Simulation summary

At the rVV10 level, Ti2ZrSnS8 in Cm (remark: doubtful: the cell and its end members may not have kept one structure) shows an energy relative to the composition-weighted average of TiSnS4 and TiZrS4 in their P3m1 forms of 32.51 meV/atom.